[r²SCAN] polar orthorhombic (Pca21) Hf0.5Zr0.5O2 with Sc on 6.25% of the cation sites and compensating vacancies on 1.56% of the O sites, (001) film at -1% biaxial strain, one quasi-random Hf15Zr15Sc2O63 cell, single domain, axis 1 the long one and 3 along the polarization as counted from fluorite (remark: not checked against measurements): piezoelectric stress constant e33 = -0.85 C/m2, piezoelectric stress constant e31 = -1.09 C/m2, piezoelectric stress constant e32 = -1.47 C/m2, piezoelectric stress constant e15 = -0.13 C/m2, piezoelectric stress constant e24 = 0.73 C/m2
[PBEsol] wurtzite GaN with 8.33% Zn and 8.33% Ti on the cation sublattice, film orientation (0001), -2% biaxial strain, single quasi-random Ga40Zn4Ti4N48 supercell, mono-domain (remark: not checked against measurements): piezoelectric stress constant e33 = 0.57 C/m2, piezoelectric stress constant e31 = -0.62 C/m2, piezoelectric stress constant e15 = -0.34 C/m2, effective piezoelectric stress coefficient e31,f of a clamped film = -0.78 C/m2
[r2SCAN+rVV10] Gd-doped wurtzite AlN with Gd on 16.7% of cation sites, film orientation (0001), +2% biaxial strain, single quasi-random Al40Gd8N48 supercell, mono-domain (remark: not checked against measurements): piezoelectric stress constant e33 = 1.96 C/m2, piezoelectric stress constant e31 = -0.59 C/m2, piezoelectric stress constant e15 = -0.26 C/m2, effective piezoelectric stress coefficient e31,f of a clamped film = -1.38 C/m2
[r2SCAN+rVV10] wurtzite GaN with 16.7% Mg and 16.7% Zr on the cation sublattice, fully relaxed, single Ga32Mg8Zr8N48 SQS, single domain (remark: not checked against measurements): piezoelectric stress constant e33 = 1.83 C/m2, piezoelectric stress constant e31 = -0.52 C/m2, piezoelectric stress constant e15 = -0.29 C/m2, effective piezoelectric stress coefficient e31,f of a clamped film = -1.36 C/m2
[r²SCAN] Al-doped, O-deficient Pca2_1 HfO2 with Al on 6.25% of cation sites and O vacancies on 1.56% (charge-compensating) plus 3.12% (uncompensated) of the O sites, fully relaxed (zero stress), one Hf30Al2O61 SQS realization, single ferroelectric domain, Voigt axes 1 ∥ long lattice vector and 3 ∥ P counted from fluorite (remark: not checked against measurements): piezoelectric stress constant e33 = -1.06 C/m2, piezoelectric stress constant e31 = -1.28 C/m2, piezoelectric stress constant e32 = -1.05 C/m2, piezoelectric stress constant e15 = -0.21 C/m2, piezoelectric stress constant e24 = 0.84 C/m2
[PBEsol] HfO2:La (Pca2₁, 12.5% cation-site substitution, 3.12% of O sites vacant for charge balance), biaxially strained (0%) (001) film, one Hf28La4O62 special quasi-random supercell, monodomain state, direction 1 the long axis and direction 3 the polar axis, with P measured from fluorite (remark: not checked against measurements): piezoelectric stress constant e33 = -0.64 C/m2, piezoelectric stress constant e31 = -0.91 C/m2, piezoelectric stress constant e32 = -1.30 C/m2, piezoelectric stress constant e15 = 0.02 C/m2, piezoelectric stress constant e24 = 0.54 C/m2
[r²SCAN] Hf0.5Zr0.5O2:Zn (Pca2₁, 6.25% cation-site substitution, 3.12% of O sites vacant for charge balance), fully relaxed (zero stress), one Hf15Zr15Zn2O62 SQS realization, single ferroelectric domain, Voigt axes 1 ∥ long lattice vector and 3 ∥ P counted from fluorite (remark: not checked against measurements): piezoelectric stress constant e33 = -0.84 C/m2, piezoelectric stress constant e31 = -1.23 C/m2, piezoelectric stress constant e32 = -1.28 C/m2, piezoelectric stress constant e15 = -0.07 C/m2, piezoelectric stress constant e24 = 0.70 C/m2
[r2SCAN+rVV10] wurtzite AlN with Sc on 16.7% of the cation sites, with the dopants filling adjacent basal planes in turn, stress-free, Al40Sc8N48 cell, single domain: piezoelectric stress constant e33 = 1.55 C/m2, piezoelectric stress constant e31 = -0.55 C/m2, piezoelectric stress constant e15 = -0.36 C/m2, effective piezoelectric stress coefficient e31,f of a clamped film = -1.14 C/m2
[PBEsol] Er-doped wurtzite GaN with Er on 4.17% of cation sites, fully relaxed, single Ga46Er2N48 SQS, single domain (remark: not checked against measurements): piezoelectric stress constant e33 = 0.85 C/m2, piezoelectric stress constant e31 = -0.44 C/m2, piezoelectric stress constant e15 = -0.30 C/m2, effective piezoelectric stress coefficient e31,f of a clamped film = -0.68 C/m2
[HSE06] wurtzite AlN alloyed with Y at 25% of cation sites, where Y-containing and Y-free basal cation planes alternate, unstrained single-domain Al36Y12N48 supercell (remark: not checked against measurements): piezoelectric stress constant e33 = 1.47 C/m2, piezoelectric stress constant e31 = -0.53 C/m2, piezoelectric stress constant e15 = -0.48 C/m2, effective piezoelectric stress coefficient e31,f of a clamped film = -1.16 C/m2
[LDA] Hf0.5Zr0.5O2:Sc (Pca2₁, 12.5% cation-site substitution, 3.12% of O sites vacant for charge balance), biaxially strained (0%) (111) film, one Hf14Zr14Sc4O62 special quasi-random supercell, monodomain state, direction 1 the long axis and direction 3 the polar axis, with P measured from fluorite (remark: not checked against measurements; the polar phase is strongly distorted; functionals disagree widely): piezoelectric stress constant e33 = -0.04 C/m2
[PBEsol] wurtzite AlN, (0001) film at -3% biaxial strain, single domain (remark: not checked against measurements): piezoelectric stress constant e33 = 1.08 C/m2, piezoelectric stress constant e31 = -0.80 C/m2, piezoelectric stress constant e15 = -0.56 C/m2, effective piezoelectric stress coefficient e31,f of a clamped film = -1.07 C/m2
[LDA] wurtzite Al0.75Sc0.25N with O on 6.25% of the anion sites and compensating vacancies on 2.08% of the cation sites, (0001) film at -3% biaxial strain, one quasi-random Al35Sc12N45O3 cell, single domain (remark: not checked against measurements): piezoelectric stress constant e33 = 1.47 C/m2, piezoelectric stress constant e31 = -0.81 C/m2, piezoelectric stress constant e15 = -0.51 C/m2, effective piezoelectric stress coefficient e31,f of a clamped film = -1.44 C/m2
[r2SCAN+rVV10] polar orthorhombic (Pca21) HfO2 with Ca on 3.12% of the cation sites and compensating vacancies on 1.56% of the O sites, (111) film at +1% biaxial strain, one quasi-random Hf31CaO63 cell, single domain, axis 1 the long one and 3 along the polarization as counted from fluorite (remark: not checked against measurements): piezoelectric stress constant e33 = -1.22 C/m2, piezoelectric stress constant e31 = -1.64 C/m2, piezoelectric stress constant e32 = -1.46 C/m2, piezoelectric stress constant e15 = -0.27 C/m2, piezoelectric stress constant e24 = 0.58 C/m2
[PBEsol] wz-AlN containing Mg and Hf at overall cation-site fractions of 25% and 25%, with both dopants limited to every other (0001) cation layer, unstrained single-domain Al24Mg12Hf12N48 supercell (remark: not checked against measurements): piezoelectric stress constant e33 = 2.18 C/m2, piezoelectric stress constant e31 = -0.56 C/m2, piezoelectric stress constant e15 = -0.36 C/m2, effective piezoelectric stress coefficient e31,f of a clamped film = -1.99 C/m2
[PBEsol] wurtzite AlN with 12.5% Sr and 12.5% Sn on the cation sublattice, fully relaxed, single Al36Sr6Sn6N48 SQS, single domain (remark: not checked against measurements): piezoelectric stress constant e33 = 1.18 C/m2, piezoelectric stress constant e31 = -0.54 C/m2, piezoelectric stress constant e15 = -0.39 C/m2, effective piezoelectric stress coefficient e31,f of a clamped film = -0.97 C/m2
[LDA] Mg-doped wurtzite ZnO with Mg on 66.7% of cation sites, film orientation (0001), -3% biaxial strain, single quasi-random Mg32Zn16O48 supercell, mono-domain (remark: not checked against measurements): piezoelectric stress constant e33 = 1.18 C/m2, piezoelectric stress constant e31 = -0.76 C/m2, piezoelectric stress constant e15 = -0.62 C/m2, effective piezoelectric stress coefficient e31,f of a clamped film = -1.30 C/m2
[r²SCAN] HfO2:Sr (Pca2₁, 3.12% cation-site substitution, 1.56% of O sites vacant for charge balance), biaxially strained (+1%) (111) film, one Hf31SrO63 special quasi-random supercell, monodomain state, direction 1 the long axis and direction 3 the polar axis, with P measured from fluorite (remark: not checked against measurements): piezoelectric stress constant e33 = -1.26 C/m2, piezoelectric stress constant e31 = -2.15 C/m2, piezoelectric stress constant e32 = -1.61 C/m2, piezoelectric stress constant e15 = -0.42 C/m2, piezoelectric stress constant e24 = 0.50 C/m2
[HSE06] polar orthorhombic (Pca21) ZrO2 with Ti on 3.12% of the cation sites, stress-free, one quasi-random Zr31TiO64 cell, single domain, axis 1 the long one and 3 along the polarization as counted from fluorite (remark: not checked against measurements): piezoelectric stress constant e33 = -1.60 C/m2, piezoelectric stress constant e31 = -2.52 C/m2, piezoelectric stress constant e32 = -2.06 C/m2, piezoelectric stress constant e15 = -0.43 C/m2, piezoelectric stress constant e24 = 0.61 C/m2
[PBEsol] HfO2:(Ca,Mo) in the polar Pca2₁ phase, on 6.25% and 6.25% of cation sites respectively, fully relaxed (zero stress), one Hf28Ca2Mo2O64 SQS realization, single ferroelectric domain, Voigt axes 1 ∥ long lattice vector and 3 ∥ P counted from fluorite (remark: not checked against measurements): piezoelectric stress constant e33 = -1.49 C/m2, piezoelectric stress constant e31 = -2.11 C/m2, piezoelectric stress constant e32 = -1.60 C/m2, piezoelectric stress constant e15 = -0.28 C/m2, piezoelectric stress constant e24 = 0.74 C/m2
[PBEsol] HfO2:Y (Pca2₁, 6.25% cation-site substitution, 1.56% of O sites vacant for charge balance), biaxially strained (+1%) (001) film, one Hf30Y2O63 special quasi-random supercell, monodomain state, direction 1 the long axis and direction 3 the polar axis, with P measured from fluorite (remark: not checked against measurements): piezoelectric stress constant e33 = -1.54 C/m2, piezoelectric stress constant e31 = -1.84 C/m2, piezoelectric stress constant e32 = -1.43 C/m2, piezoelectric stress constant e15 = -0.34 C/m2, piezoelectric stress constant e24 = 0.56 C/m2
[LDA] wurtzite AlN with 4.17% Li and 8.33% Ti on the cation sublattice, fully relaxed, single Al42Ti4Li2N48 SQS, single domain (remark: not checked against measurements): piezoelectric stress constant e33 = 1.82 C/m2, piezoelectric stress constant e31 = -0.64 C/m2, piezoelectric stress constant e15 = -0.31 C/m2, effective piezoelectric stress coefficient e31,f of a clamped film = -1.35 C/m2
[r2SCAN+rVV10] wurtzite-structure ZnO, coherently strained (0001) film, +3% biaxial, one polarization domain (remark: not checked against measurements): piezoelectric stress constant e33 = 1.83 C/m2, piezoelectric stress constant e31 = -0.44 C/m2, piezoelectric stress constant e15 = -0.41 C/m2, effective piezoelectric stress coefficient e31,f of a clamped film = -1.66 C/m2
[LDA] Y,F-codoped polar orthorhombic Hf0.5Zr0.5O2 (Pca2₁) with Y on 6.25% of cation sites and F on 3.12% of anion sites, fully relaxed (zero stress), one Hf15Zr15Y2O62F2 SQS realization, single ferroelectric domain, Voigt axes 1 ∥ long lattice vector and 3 ∥ P counted from fluorite (remark: not checked against measurements): piezoelectric stress constant e33 = -1.53 C/m2, piezoelectric stress constant e31 = -1.14 C/m2, piezoelectric stress constant e32 = -1.46 C/m2, piezoelectric stress constant e15 = -0.16 C/m2, piezoelectric stress constant e24 = 0.72 C/m2
[PBEsol] wurtzite GaN with Sc on 41.7% of the cation sites, (0001) film at -2% biaxial strain, one quasi-random Ga28Sc20N48 cell, single domain (remark: not checked against measurements): piezoelectric stress constant e33 = 1.19 C/m2, piezoelectric stress constant e31 = -0.61 C/m2, piezoelectric stress constant e15 = -0.36 C/m2, effective piezoelectric stress coefficient e31,f of a clamped film = -1.25 C/m2
[r²SCAN] Zr-doped o-HfO2 (Pca2₁) at 75% of the cation sites, with the dopants layered in successive adjacent cation planes perpendicular to b, at zero stress, Zr24Hf8O64 supercell without domain walls, tensor axes: 1 long axis, 3 along P (P = 0 in fluorite) (remark: not checked against measurements): piezoelectric stress constant e33 = -1.44 C/m2, piezoelectric stress constant e31 = -1.91 C/m2, piezoelectric stress constant e32 = -1.78 C/m2, piezoelectric stress constant e15 = -0.30 C/m2, piezoelectric stress constant e24 = 0.71 C/m2
[r²SCAN] polar orthorhombic HfO2 (space group Pca2₁), biaxially strained (-2%) (111) film, monodomain state, direction 1 the long axis and direction 3 the polar axis, with P measured from fluorite (remark: not checked against measurements): piezoelectric stress constant e33 = -1.55 C/m2, piezoelectric stress constant e31 = -1.35 C/m2, piezoelectric stress constant e32 = -1.50 C/m2, piezoelectric stress constant e15 = -0.17 C/m2, piezoelectric stress constant e24 = 0.69 C/m2
[r2SCAN+rVV10] wurtzite AlN with 12.5% Zn and 12.5% Sn on the cation sublattice, fully relaxed, single Al36Zn6Sn6N48 SQS, single domain (remark: not checked against measurements): piezoelectric stress constant e33 = 1.46 C/m2, piezoelectric stress constant e31 = -0.62 C/m2, piezoelectric stress constant e15 = -0.37 C/m2, effective piezoelectric stress coefficient e31,f of a clamped film = -1.07 C/m2
[r2SCAN+rVV10] ZrO2:Y (Pca2₁, 12.5% cation-site substitution, 3.12% of O sites vacant for charge balance), biaxially strained (0%) (111) film, one Zr28Y4O62 special quasi-random supercell, monodomain state, direction 1 the long axis and direction 3 the polar axis, with P measured from fluorite (remark: not checked against measurements; a more distorted form of the stress-free polar phase is lower): piezoelectric stress constant e33 = -0.92 C/m2, piezoelectric stress constant e31 = -0.22 C/m2, piezoelectric stress constant e32 = -1.20 C/m2, piezoelectric stress constant e15 = 0.04 C/m2, piezoelectric stress constant e24 = 0.80 C/m2
[r²SCAN] HfO2:Sc (Pca2₁, 6.25% cation-site substitution, 1.56% of O sites vacant for charge balance), biaxially strained (-1%) (111) film, one Hf30Sc2O63 special quasi-random supercell, monodomain state, direction 1 the long axis and direction 3 the polar axis, with P measured from fluorite (remark: not checked against measurements): piezoelectric stress constant e33 = -1.16 C/m2, piezoelectric stress constant e31 = -1.31 C/m2, piezoelectric stress constant e32 = -1.32 C/m2, piezoelectric stress constant e15 = -0.19 C/m2, piezoelectric stress constant e24 = 0.63 C/m2
[PBEsol] wurtzite AlN with 8.33% Mg and 8.33% Ti on the cation sublattice, film orientation (0001), -2% biaxial strain, single quasi-random Al40Mg4Ti4N48 supercell, mono-domain (remark: not checked against measurements): piezoelectric stress constant e33 = 1.45 C/m2, piezoelectric stress constant e31 = -0.74 C/m2, piezoelectric stress constant e15 = -0.43 C/m2, effective piezoelectric stress coefficient e31,f of a clamped film = -1.24 C/m2
[PBEsol] Yb-doped wurtzite GaN with Yb on 8.33% of cation sites, fully relaxed, single Ga44Yb4N48 SQS, single domain (remark: not checked against measurements): piezoelectric stress constant e33 = 1.03 C/m2, piezoelectric stress constant e31 = -0.48 C/m2, piezoelectric stress constant e15 = -0.29 C/m2, effective piezoelectric stress coefficient e31,f of a clamped film = -0.81 C/m2